vdW-DF-cx predicts that Al2SnBi2 in I4/mmm has a density of states N(E) averaged over approximately E_F ± 0.4 eV of 0.568 states/eV per atom.
Experiment gives AsSeU (P4/nmm) an ordered moment of 1.5 μB (ZrSiS type, for U). GGA-PBEsol gives AsSeU in P4/nmm, No. 129 a density of states N(E) averaged over approximately E_F ± 0.4 eV of 1.817 states/eV per atom, a near-E_F spin polarization of 78.57 % and a largest local magnetic moment (spin contribution) of 1.975 Bohr magnetons.
HSE predicts that AlAuSn in P4₂/mmc, No. 131 (1 + 1 superlattice) has a density of states N(E) averaged over approximately E_F ± 0.4 eV of 0.231 states/eV per atom.
HISS gives Ta6WIr5 in Cmmm a density of states N(E) averaged over approximately E_F ± 0.4 eV of 0.599 states/eV per atom.